First-principles data

amorphous HfO2 with 6.7 OH/nm², reaction O-H* + ZnEt2 → O-ZnEt* + C2H6 (ZnEt2 = diethylzinc) at a full inhibitor layer of aniline (bound by aniline + OH* → C6H6N* + H2O; 4.2 per nm²), less one molecule per cell,, 10 Pa gas pressure, 1.19 nm² cell | transition-state theory on ωB97M-V//r2SCAN+rVV10 (remark: not checked against measurements; one patch of a glass that a learned potential made; with estimated vibrations) | log10 of the net rate per site in s⁻¹, ignoring competing reactions (150 °C) 1.4 | log10 of the net rate per site in s⁻¹, ignoring competing reactions (250 °C) 0.9 | log10 of the net rate per site in s⁻¹, ignoring competing reactions (350 °C) 0.5